DFT results

FrYPo2 (No. 194), neutral H interstitial (H_i), 32-atom host supercell
functional: B1WC
remark: doubtful: the moment doesn't fit the electron count, so bands are partly filled on this k-mesh
calculated widest gap near the Fermi level: 0.919 eV
calculated gap between filled and empty levels: 0.000 eV
net spin moment of the cell: 0.500 μB
largest spin moment on one atom: 0.075 μB

Ti3Mo2Pt (No. 65)
functional: MS-PBEl
remark: doubtful: it includes the strain energy of another functional's geometry
formation energy: -0.5 eV per atom

LuScH2O2Se2 (Pm)
functional: PBEsol
hole mass (harmonic mean over directions): 0.658 m_e
energy of mixing from LuHOSe and ScHOSe in the P21/m structure: 5.928 meV/atom

(100)-oriented Li4CuNCl2 surface (No. 71), film thickness 9.0 Å
functional: HISS
calculated band gap: 1.1 eV

(100)-oriented Fe5Ga surface (No. 12), film thickness 13.8 Å
functional: HSE06
density of states within about 0.2 eV of the Fermi level: 0.303 states/eV per atom
spin polarisation near the Fermi level: -15.64 %
largest spin moment on one atom: 3.148 μB

CuSiO3 (No. 51)
functional: PBEsol+DMFT
remark: not the ground state
largest lasting moment of a d shell in the paramagnet: 0.856 μB
largest instantaneous moment of a d shell: 0.936 μB

UWN4 (No. 123)
functional: WC
remark: doubtful: it includes the strain energy of another functional's geometry
energy of mixing from UN2 and WN2 in the Fm-3m structure: 76.32 meV/atom

FrCuCl3 (No. 15), neutral vacancy on the Fr sublattice (VFr), 30-atom host supercell
functional: HSE06
calculated widest gap near the Fermi level: 2.706 eV
calculated gap between filled and empty levels: 0.327 eV
net spin moment of the cell: 7 μB
largest spin moment on one atom: 0.729 μB

CuTaVO6 (No. 1)
functional: SCAN0
remark: not the ground state; doubtful: the cells may differ in a second way, such as a distortion that only some of them made, so their differences needn't come from the stated change
calculated band gap: 3.9 eV

(100)-oriented CaTl2Br4 surface (No. 12), film thickness 6.1 Å
functional: HSE06+BSE
binding energy of the lowest direct exciton: 1.496 eV
energy of the lowest bright exciton: 2.920 eV

W2Se3Te, S substituting for Se (site 1 of 3) in a sheet, 16.7% S
functional: PBEsol
remark: doubtful
ionization energy: 5.1 eV

Y2NBi (No. 129)
functional: r2SCAN
lattice constant a: 4.546 Å
lattice constant c: 9.062 Å
density: 7.108 g/cm³
mean distance to the nearest neighbour: 2.503 Å
mean distance from Y to its nearest neighbour: 2.293 Å

MgV2O4 (No. 141), Nb dopant on a Mg site (Nb_Mg), substituted fraction x = 1/4
functional: HSE06
remark: not the ground state; doubtful: the run may have ended in a false, metastable or unconverged electronic or spin state
spin polarisation near the Fermi level: 98.96 %

(110)-oriented Mo3Ge2Si4 surface (No. 139), film thickness 9.1 Å
functional: BEEF-vdW
work function: 4.4 eV

Cs2GeF2Cl4 (No. 139)
functional: HSE06
lattice constant a: 7.224 Å
lattice constant c: 10.29 Å
density: 3.204 g/cm³
mean distance to the nearest neighbour: 2.431 Å
shortest distance between two atoms: 1.794 Å

Ti3ZnN (No. 221), neutral B interstitial (B_i), relative to the pure elements, supercell of 35 atoms
functional: PBEsol
formation energy: 0.4 eV